Ca2 Ga1 O6 Sb1 [C2/m, monoclinic]
functional: SevenNet-0+D3(BJ) (machine-learned potential)
ΔHf: -2.39 eV per atom

Au1 La1 Si1 [P6_3/mmc, hexagonal]
functional: TM
ΔHf: -0.85 eV per atom

Pb4 S2 Se1 Te1 [I-4m2, tetragonal]
functional: MS-B86bl
ΔHf: -0.39 eV per atom

In1 O2 Pd1 [P6_3/mmc, hexagonal]
functional: DFT-r2SCAN
ΔHf: -1.15 eV per atom

C1 Ga2 [P6_3/mmc, hexagonal]
functional: DFT-HSE06
remark: doubtful: it includes the strain energy of another functional's geometry
ΔHf: 0.45 eV per atom

Ca4O3F2 [C2/m]
functional: DFT-PBEsol
ΔHf: -3.28 eV per atom

O6 Pb1 Sb2 Sn1 [R3, rhombohedral]
functional: DFT-HSE06
ΔHf: -1.23 eV per atom

ordered Ge3.5Si2.5C [R3m, rhombohedral]
functional: DFT-PBEsol
ΔHf: 0.36 eV per atom

Nb2 Pt1 [P4/nmm, tetragonal]
functional: DFT-r2SCAN
ΔHf: -0.43 eV per atom

Ga5B3As8 [R3m]
functional: PET-MAD-S 1.6 (machine-learned potential)
ΔHf: -0.13 eV per atom

Ge2 Nb1 Si4 Ta2 [C222, orthorhombic]
functional: OFR2
ΔHf: -0.39 eV per atom

MoPt3 [I4/mmm]
functional: DFT-r2SCAN
ΔHf: -0.28 eV per atom